Simulation summary

the reaction Mo(PhMe)2(g) + 20 CH3CH(CH3)OH(g) → Mo(s) + 20 CH3C(CH3)O(g) + 14 CH4(g) by CCSD(T) with measured sublimation enthalpies => reaction enthalpy at 298 K -1.22 eV